With PBEsol, we obtain for AgRu2Rh (P3m1) an enthalpy of formation of 0.15 eV atom⁻¹.

Calculations on MoWS3Te (P3m1) with rev-vdW-DF2 yield an enthalpy of formation of -0.75 eV atom⁻¹.